Computed values

Within TASK on r2SCAN geometries, beta-Ga<sub>2</sub>O<sub>3</sub> (C2/m) containing 1.6×10²¹ sulfur atoms per cubic centimeter in place of 2.78% of its oxygen atoms (periodic array of neutral dopants, site beside 3 Ga (1 of them tetrahedral), at the undoped r2SCAN lattice, no spin-orbit coupling) (remark: not checked against measurements; the valence band edge is ill-defined) is found to have a theoretical mean energy of the impurity band in the gap (above the valence band edge) of 0.38 eV, a theoretical bottom of the impurity band in the gap (above the valence band edge) of 0.19 eV, a theoretical top of the impurity band in the gap (above the valence band edge) of 0.52 eV, a filling of the impurity band in the gap of 100 %, a share on S of the impurity band in the gap of 32 % and a share on S's neighbors of the impurity band in the gap of 7 %. Within TASK on r2SCAN geometries, 3C-SiC (space group F-43m) with 0.926% of the C atoms replaced by Sn (4.5×10²⁰ cm⁻³) (neutral dopants in a periodic supercell, undoped r2SCAN lattice parameters, without SOC) (remark: not checked against measurements) is found to have a theoretical mean energy of the impurity band in the gap (above the valence band edge) of 0.83 eV, a theoretical bottom of the impurity band in the gap (above the valence band edge) of 0.77 eV, a theoretical top of the impurity band in the gap (above the valence band edge) of 0.90 eV, a filling of the impurity band in the gap of 100 %, a share on Sn of the impurity band in the gap of 32 % and a share on Sn's neighbors of the impurity band in the gap of 19 %. 1.0×10²¹ cm⁻³ Sn-doped SiC (polytype 4H, P63mc, C-site dopant fraction 2.08%) (ordered neutral h-site dopants, 4 Si neighbors, undoped-host lattice (r2SCAN), site sym. 3m, w/o SOC) was studied in DFT (r2SCAN) (remark: not checked against measurements; another form is close in energy, and other methods may prefer it; the valence band edge is ill-defined), where its theoretical mean energy of the impurity band in the gap (above the valence band edge) equals 0.62 eV, its theoretical bottom of the impurity band in the gap (above the valence band edge) equals 0.46 eV, its theoretical top of the impurity band in the gap (above the valence band edge) equals 0.78 eV, its filling of the impurity band in the gap equals 100 %, its share on Sn of the impurity band in the gap equals 32 % and its share on Sn's neighbors of the impurity band in the gap equals 19 %. Within LAK on r2SCAN geometries, 1.0×10²¹ cm⁻³ Te-doped SiC (polytype 4H, P63mc, Si-site dopant fraction 2.08%) (ordered neutral h-site dopants, 4 C neighbors, undoped-host lattice (r2SCAN), site sym. 3m, w/o SOC) (remark: not checked against measurements; another form is close in energy, and other methods may prefer it) is found to have a theoretical mean energy of the impurity band in the gap (above the valence band edge) of 2.02 eV, a theoretical bottom of the impurity band in the gap (above the valence band edge) of 1.76 eV, a theoretical top of the impurity band in the gap (above the valence band edge) of 2.09 eV, a filling of the impurity band in the gap of 100 %, a share on Te of the impurity band in the gap of 33 % and a share on Te's neighbors of the impurity band in the gap of 33 %.